Simulation summary

## the gas-phase dissociative electron attachment e⁻ + SiCl2(OH2) → SiCl(OH2) + Cl⁻
CCSD(T)//ωB97X-D3(BJ) results
remark: not checked against measurements
thermochemical threshold energy at 0 K: 0.91 eV

## α-quartz silica, As_Si–H_i center, total spin moment of 1 μB in the +1 charge state and 0 μB in the 0 charge state, with a metastable structure in the +1 charge state
HSE results
remark: it has rearranged away from the named sites; one charge is never the lowest (negative U); such values missed their lab check
relaxation energy (charge +1, from the geometry of charge 0): 1.23 eV
Huang Rhys factor (charge +1, from the geometry of charge 0): 22
effective phonon energy (charge +1, along the +1/0 configuration coordinate): 46 meV
relaxation energy (charge 0, from the geometry of charge +1): 1.64 eV
Huang Rhys factor (charge 0, from the geometry of charge +1): 29
effective phonon energy (charge 0, along the +1/0 configuration coordinate): 50 meV

## bixbyite indium oxide, Sc_In defect, charge +1, spin 1/2, on the In site with 6 O at a mean 2.19 Å, about C1 symmetry, nucleus: In with 6 O at 2.13 to 2.30 Å, 4.87 Å from the atom with the most spin
DD-PBE0 on HSE06 geometries results
remark: the isotropic part lacks core polarization
isotropic ¹¹⁵In hyperfine coupling a: -53.1 MHz
axial ¹¹⁵In hyperfine coupling b (A∥ = a + 2b): 1.19 MHz

## AbA BaC-stacked antiparallel heterobilayer of SnS2 on H-MoTe2, stacking order: bottom → top, anions: uppercase, in-plane lattices: strained to match
rev-vdW-DF2 results
remark: not checked against measurements; rough, as the gap is nearly or fully closed
valence band maximum relative to the vacuum above: -5.419 eV
conduction band minimum relative to the vacuum above: -5.340 eV

## the reaction CHCHO* → HCO* + CH* on Ru(0001)
harmonic transition-state theory on RPBE//rev-vdW-DF2 results
log10 of the forward rate constant in s⁻¹ (200 °C): 7.6
log10 of the forward rate constant in s⁻¹ (300 °C): 8.5
log10 of the forward rate constant in s⁻¹ (400 °C): 9.1
log10 of the backward rate constant in s⁻¹ (300 °C, per site at unit coverages): 7.2

## amorphous InGaZnO4 of low density (5.53 g/cm³), O atom (bonded to 1 Ga and 3 Zn at 1.89 to 2.20 Å), defect-free, quenched sample 3
r2SCAN with semicore states results
remark: such values missed their lab check; a learned potential made the glass
quadrupole coupling C_Q of ¹⁷O: -1.75 MHz

## amorphous indium gallium zinc oxide with an atomic ratio of In:Ga:Zn = 1:1:4, Zn atom (bonded to 4 O; 3.29 Å from the defect) at interstitial H (charge -1; as a hydroxyl; nearest metals Ga at 2.4 Å, Zn at 2.5 Å, Zn at 2.6 Å, Ga at 2.8 Å and Ga at 3.0 Å)
HSE06 on r2SCAN geometries results
remark: such values missed their lab check; a learned potential made the glass; it may ionize in a larger cell; metals trap two of the electrons, and in HSE06 such forms are almost never as stable as charge +1
quadrupole coupling C_Q of ⁶⁷Zn: 14.1 MHz

## p(2×2) asymmetric-dimer reconstruction of clean Si(100), Al atom (bonded to 3 Cl, and to Si of the surface) of intact adsorbed AlCl3, coverage 0.85 × 10¹⁴ cm⁻²
HSE06 ΔSCF on r2SCAN+rVV10 geometries results
remark: its lab check passed, but had no case like this; its calibration, in a metal, may not carry over
core-level Al 2p3/2 binding energy (from the vacuum level of the adsorbate-free surface, calibrated to one measured line): 79.96 eV

## gas-phase reaction Nb3F15 → 3 NbF5
rev-vdW-DF2//PBE0-D3(BJ) results
remark: not checked against measurements
dissociation enthalpy at 298 K: 142.6 kJ/mol

## gaseous SiH(py), name: hydrido(pyridine)silicon
ωB97M-V//ωB97X-D3(BJ) results
remark: not checked against measurements
adiabatic ionization energy: 5.81 eV

## O vacancy near the amorphous HfO2/amorphous In3GaZn2O8 interface, 4-coordinated site (all In) in amorphous In3GaZn2O8, 3.9 Å away from interface 2
HISS results
remark: one site in one model; a metastable level in HSE06; the same calculation in HSE06 missed its lab check
transition level above valence band of amorphous In3GaZn2O8 (+1/0): 1.73 eV

## amorphous indium gallium zinc oxide with an atomic ratio of In:Ga:Zn = 10:1:1, O atom (bonded to 3 In; 3.22 Å from the defect) at interstitial H (charge +1; as a hydroxyl; nearest metals In at 2.5 Å, In at 2.7 Å, Ga at 2.7 Å, In at 2.8 Å and In at 2.9 Å)
LAK on r2SCAN geometries results
remark: such values missed their lab check; a learned potential made the glass; includes a lasting rearrangement of the glass
quadrupole coupling C_Q of ¹⁷O: 4.19 MHz

## gaseous V(OH)4, name: tetrahydroxovanadium
ωB97M-V//ωB97X-D3(BJ) results
V 3d share of the orbital emptied by vertical ionization: 77 %
O 2p share of the orbital emptied by vertical ionization: 13 %
share of the orbital emptied by vertical ionization that lies outside the free atoms' occupied shells: 4 %
root-mean-square radius of the orbital emptied by vertical ionization: 1.1 Å

## (0001) face of beta-Si3N4 bearing 6.0 fluorine atoms and 6.0 NH groups per square nanometer, etch step (*N)2(*NH)SiF + HF(g) + HF(g) → (*N)2SiF2···*NH2 + HF(g) (HF adding across the Si-N back bond (to *NH), with a second HF as the proton's relay), 1.50 nm² surface cell
HSE06-D3(BJ)//r2SCAN+rVV10 results
remark: r2SCAN+rVV10 missed its lab check on barriers; a lower path may exist
activation barrier (from the adsorbed state): 1.14 eV
transition-state energy (relative to the separated reactants): 0.49 eV
reverse barrier (from the adsorbed products): 0.51 eV

## Co (Fm-3m), free-standing 2.2 nm thick (111) film, 11 atomic layers, 300 K, current along [10-1]
r2SCAN on rescaled PBEsol geometries results
remark: not checked against measurements
ballistic conductance per width: 32.7 G₀/nm
ballistic conductance per cross-sectional area: 1.14 ×10¹⁵ S/m²
ratio to the bulk's ballistic conductance per area: 0.875
ratio to the bulk's conductivity (at the same constant relaxation time): 0.856
share of the ballistic conductance in the majority spin channel: 50 %

## clean molybdenum (110) surface, bis(ethylcyclopentadienyl)ruthenium adsorbed on a full inhibitor layer of acetylacetone (enol) (bound by Hacac → C5H7O2* + ½ H2; 3.3 per nm²), less one molecule per cell,, 1.54 nm² supercell
r2SCAN+rVV10 results
remark: not checked against measurements
molecular adsorption energy (negative if bound): -0.86 eV

## titanium tin carbide MAX phase
GGA-PBEsol results
remark: not checked against measurements
electron-phonon coupling constant λ: 0.244
transport electron-phonon coupling constant λ_tr (along a): 0.273
transport electron-phonon coupling constant λ_tr (along c): 0.271
logarithmic average phonon energy ω_log: 29.3 meV

## clean (100) surface of tungsten, one impact of a neutral 8 eV He atom, 0° off-normal, 0 K slab, initial line of flight 1.65 and 1.80 Å from two W atoms of the top layer, depth z positive into the slab from the outermost host atom
r2SCAN molecular dynamics results
remark: one trajectory, not a mean
distance from the projectile to its nearest atom (at 0.7 fs): 3.49 Å
distance from the projectile to its nearest atom (at 4 fs): 2.93 Å
distance from the projectile to its nearest atom (at 7.4 fs): 2.42 Å
distance from the projectile to its nearest atom (at 11 fs): 2.00 Å
distance from the projectile to its nearest atom (at 15 fs): 1.74 Å
distance from the projectile to its nearest atom (at 21.4 fs): 1.41 Å

## CrGa4 (No. 229), after r2SCAN structural relaxation
HSE06 + Boltzmann transport with a constant mean free path results
remark: the same calculation in r2SCAN missed its lab check; its Fermi surface is small, so slight doping could change this greatly; the mean Hall coefficient's sign depends on the scattering that is assumed; may not be converged
ordinary weak-field Hall coefficient at 295 K (negative if electron-like): 104 ×10⁻¹⁰ m³/C

## amorphous indium gallium zinc oxide with an atomic ratio of In:Ga:Zn = 1:1:2, Zn atom (bonded to 4 O; 2.87 Å from the defect) at interstitial H (charge -1; as H on metal; nearest metals Zn at 1.7 Å, Zn at 1.8 Å, Ga at 2.2 Å, Zn at 2.9 Å and Zn at 3.1 Å)
r²SCAN results
remark: not checked against measurements; a learned potential made the glass; usually not the lowest form at this charge; includes a lasting rearrangement of the glass; without the cell's charged background, about 0.2 eV higher per unit of positive charge; with the core hole its sign may differ
initial-state Zn 1s binding-energy shift (relative to its element's mean in the defect-free film): -0.42 eV
initial-state Zn 1s binding-energy shift (relative to the same atom without the defect): 0.11 eV

## a 2-atom Mn cluster on bare GaN(10-10), unreacted with the surface
HSE06+D3(BJ)//r2SCAN+rVV10 results
remark: the same calculation in r2SCAN+rVV10 missed its lab check
energy of the heaped or upright form less the flat-lying form: 1.51 eV

## w-aluminum nitride, Cr_Al defect
DD-RSH-CAM results
remark: less sure for a partly filled d or f shell; this method missed its lab check
transition level above valence band (+1/0): 2.49 eV
transition level below conduction band (+1/0): 3.91 eV
transition level above valence band (0/-1): 3.98 eV
transition level below conduction band (0/-1): 2.41 eV
transition level above valence band (-1/-2): 6.00 eV
transition level below conduction band (-1/-2): 0.39 eV

## p-OSG (SiCOH) with 2 CH3 per 3 Si (cell composition Si27C18O45H54), reaction Si-O + HF → Si-F + H-O of one molecule with one Si-O bond, lowest identified by screening such bonds
PBE0-D3(BJ) on r2SCAN+rVV10 geometries results
remark: barely checked against measurements; the glass is a bond-switching model; probably about 0.2 eV too low, to judge by coupled cluster on molecules
transition-state energy (relative to the free gas and the empty glass): 0.80 eV

## [AsCl4]⁻ dissolved in water, seesaw, S = 0
B3LYP-D4/C-PCM with 12 explicit outer waters results
remark: a species often fell apart among outer waters
mean bond length from As to Cl: 2.443 Å
number of hydrogen bonds donated to the outer waters: 0.00
number of hydrogen bonds accepted from the outer waters: 5

## GaN:Si (P6₃mc) with [Si] = 9.2×10²⁰ cm⁻³ (2.08% of Ga sites), periodically repeated neutral dopants, lattice constants fixed at the undoped r2SCAN values, no SOC
LAK on r2SCAN geometries results
remark: not checked against measurements
shift of the valence band edge on doping (aligned at the host's cores): -0.042 eV
spectral weight kept by the valence band edge: 95 %
share of the valence band edge on Si: 0.2 %
shift of the conduction band edge on doping (aligned at the host's cores): -0.050 eV
spectral weight kept by the conduction band edge: 100 %
share of the conduction band edge on Si: 0.6 %

## Si replacing Ga, with added H, close to the interface of the a-SiO2/a-InGaZnO4 heterostructure, model no. 2, in the amorphous InGaZnO4, 4.2 Å away from interface 1
HSE results
remark: one site in one model
net spin moment (charge state +2): 0.00 μB

## the reaction SiF3I* → SiF2I* + F* on Si-terminated C49-TiSi2(021) (axes a < c < b)
r2SCAN+rVV10//rev-vdW-DF2 results
remark: not checked against measurements; a pose with a barely broken bond is lower
reaction energy (each species adsorbed separately): -0.63 eV

## amorphous indium gallium zinc oxide with an atomic ratio of In:Ga:Zn = 3:1:2, O atom (bonded to 2 In and 1 Zn; to 3 In and 1 Zn without the defect; 3.42 Å from the defect) at interstitial H (charge -1; as a hydroxyl; nearest metals Ga at 2.5 Å, In at 2.8 Å, Zn at 2.8 Å, Zn at 3.2 Å and Ga at 3.3 Å)
r²SCAN results
remark: such values missed their lab check; a learned potential made the glass; it may ionize in a larger cell; metals trap two of the electrons, and in HSE06 such forms are almost never as stable as charge +1
quadrupole coupling C_Q of ¹⁷O: 4.87 MHz
field-gradient asymmetry η: 0.09

## TMCS adsorbed on a bare RuO2(110) surface, molecular adsorption, coverage 0.85 nm⁻²
r2SCAN+rVV10 results
remark: the slab's magnetism is unchecked; the slab's magnetism is probably much exaggerated; at best metastable, as a reacted form is lower in r2SCAN+rVV10
net Bader charge on the adsorbate: 0.18 e
work function change on adsorption: -1.14 eV
magnitude of the adsorbate's Hirshfeld spin moment: 0.00 μB

## lutetium-doped In2O3 (Ia-3) with [Lu_In] = 1.9×10²¹ cm⁻³ (6.25% of that sublattice), neutral impurity under periodic boundary conditions, site surrounded by 6 O, site-symmetry group 2, cell held at the undoped r2SCAN lattice, without spin-orbit coupling
HSE06 on r2SCAN geometries results
remark: not checked against measurements; another form is close in energy, and other methods may prefer it
shift on doping of the lowest level into which the valence band edge splits: -0.096 eV
spectral weight of the lowest level into which the valence band edge splits: 10 %
shift on doping of the second-lowest level into which the valence band edge splits: -0.008 eV
spectral weight of the second-lowest level into which the valence band edge splits: 82 %

## orthorhombic HfO2(100) on amorphous SiO2, Si atom (bonded to 4 O at 1.58 to 1.61 Å; 5.9 Å into the amorphous SiO2 from the interface) (the higher in binding energy of 2 such) in a stack
PBEsol ΔSCF on HSE06 geometries results
remark: atoms' shifts narrowly missed their lab check; one small model of the interface; the frozen core made Si's shifts 12% too large in test molecules
core-level Si 2p binding-energy shift (relative to the mean line inside the amorphous SiO2): 0.00 eV
initial-state part of the Si 2p shift (relative to the mean line inside the amorphous SiO2): -0.05 eV
final-state (screening) part of the Si 2p shift (relative to the mean line inside the amorphous SiO2): 0.05 eV

## hydroxylated monoclinic ZrO2(-111), with 4.5 bridging OH per nm², HfCl4 adsorbed on a full inhibitor layer of (dimethylamino)trimethylsilane (bound by SiMe3(NMe2) + H* → SiC3H9* + C2H7N; 3.0 per nm²), 1.33 nm² cell
transition-state theory on optB88-vdW//r2SCAN+rVV10 results
remark: not checked against measurements; with estimated vibrations
log10 of the rate constant of molecular desorption in s⁻¹ (150 °C): 12.3